First-principles data

formula & space group & method & remark & result \\
\hline
LiNiO2 & P21/c & r²SCAN+U shifted to the HSE06 gap & - & calculated blueshift of the absorption onset from the bandgap 0.45 eV; energy at which direct absorption first reaches 10 per micrometre 2.69 eV; direct absorption coefficient at 589 nm 0.00 per μm; ideal solar cell efficiency for a 0.5 μm thick absorber with direct absorption only 8.1 % \\
HfNi2ZnAl4 & I4/mmm & r2SCAN & - & Fermi-level density of states g(E$_{F}$) in the presence of SOC 0.38 per eV per atom; cohesive energy E$_{c}$ including the spin-orbit interaction 4.40 eV per atom \\
Cs$_{2}$PuO$_{2}$F$_{4}$ & C2/m, #12 & r²SCAN+U & - & Pu-site μ$_{spin}$ magnitude (incl. SOC) 1.53 μB; net spin magnetisation including spin-orbit coupling 1.87 μB per formula unit \\
Cr6RuSi & Pm-3 & r2SCAN & With all its spins parallel, the crystal lies 59 meV per spin above this order in r2SCAN, which is far less than in the model. So its spins don't follow the model, and none of these values can be relied on & mean Cr spin magnetic moment including the spin polarization it induces 1.82 μB \\
Ba2Ta6O15(TeO3)2 & C2/m & r2SCAN & - & hole effective mass along the a axis 2.0 mₑ; hole eff. mass (b direction) 4.9 mₑ \\
C$_{12}$H$_{14}$CoF$_{2}$N$_{2}$O$_{8}$ & C2/m, #12 & r²SCAN+rVV10 & - & Pugh's ductility index (B/G) 2.96; longitudinal acoustic velocity 4.20 km s⁻¹; shear wave velocity 2.03 km s⁻¹; average acoustic velocity 2.28 km s⁻¹; θ$_{Debye}$ 325 K; minimal lattice thermal conductivity (k$_{min}$) 1.1 W m-1 K-1 \\
Ca4GeBr5 & C2/m & r²SCAN+rVV10 & - & volume per atom 31 Å3/atom \\
Sr$_{3}$RhSb$_{2}$ & Pnma, #62 & r²SCAN+rVV10 & - & mean atoms-in-molecules (AIM) basin volume for Sr 21.7 Å³; mean atoms-in-molecules (AIM) basin volume for Rh 28.6 Å³; mean atoms-in-molecules (AIM) basin volume for Sb 46.7 Å³ \\
Y$_{3}$Ir$_{2}$Ag & P4/mmm, #123 & r2SCAN & - & Im ε$_{inter}$ at ħω = 0.5 eV 66; Im ε$_{inter}$ at ħω = 0.75 eV 37; Im ε$_{inter}$ at ħω = 1 eV 29; Im ε$_{inter}$ at ħω = 1.25 eV 22; Im ε$_{inter}$ at ħω = 1.5 eV 17; Im ε$_{inter}$ at ħω = 2 eV 9.9 \\
LiSr$_{3}$Cd & Cmcm, #63 & r2SCAN & - & volume-specific absorption cross-section σ$_{abs}$/V of a small sphere in H₂O (400–700 nm) 53 μm²/μm³; volume-specific absorption cross-section σ$_{abs}$/V of a small sphere in H₂O (700–1350 nm) 7.8 μm²/μm³ \\
CaMg$_{2}$Ga$_{4}$ & C2/c, #15 & r2SCAN & - & electronic DOS at the Fermi energy 0.32 per eV per atom \\
V$_{6}$W$_{3}$Ru & P2$_{1}$/m, #11 & r2SCAN & - & vanadium 3d density of states at the Fermi energy per eV per vanadium atom 0.62; tungsten 5d density of states at the Fermi energy per eV per tungsten atom 0.34; ruthenium 4d density of states at the Fermi energy per eV per ruthenium atom 0.21 \\
Fe$_{2}$Pd$_{3}$Cu & P4/mmm, #123 & r2SCAN & - & intraband plasma frequency 6.37 eV; rms electron group velocity at E$_{F}$ 5.59 ×10⁵ m/s; ρλ 8.41 ×10⁻¹⁶ Ω m²; minimum plasma energy ħω_p 6.23 eV; maximum Drude plasma frequency 6.44 eV; resistivity × MFP along the best axis 7.47 ×10⁻¹⁶ Ω m² \\
SrRhAuGa$_{2}$ & P4/nmm, #129 & r2SCAN & metallic, and in good metals electrons carry most of the heat & Pugh's ductility index (B/G) 2.62; longitudinal acoustic velocity 3.87 km s⁻¹; shear wave velocity 1.95 km s⁻¹; average acoustic velocity 2.18 km s⁻¹; θ$_{Debye}$ 239 K; minimal lattice thermal conductivity (k$_{min}$) 0.58 W m-1 K-1 \\
NaPrCu$_{2}$F$_{8}$ & I422, #97 & r²SCAN shifted to the HSE06 gap & 4f levels left out & energy at which direct absorption first reaches 1 per micrometre 5.65 eV; calculated blueshift of the absorption onset from the bandgap 0.08 eV; energy at which direct absorption first reaches 10 per micrometre 5.85 eV; direct absorption coefficient at 589 nm 0.00 per μm; ideal solar cell efficiency for a 0.5 μm thick absorber with direct absorption only 0.0 % \\
ScCo$_{3}$C & Pm$\bar{3}$m, #221 & r2SCAN & - & Im ε$_{inter}$ at ħω = 0.5 eV 23; Im ε$_{inter}$ at ħω = 0.75 eV 21; Im ε$_{inter}$ at ħω = 1 eV 13; Im ε$_{inter}$ at ħω = 1.25 eV 12; Im ε$_{inter}$ at ħω = 1.5 eV 12; Im ε$_{inter}$ at ħω = 2 eV 24 \\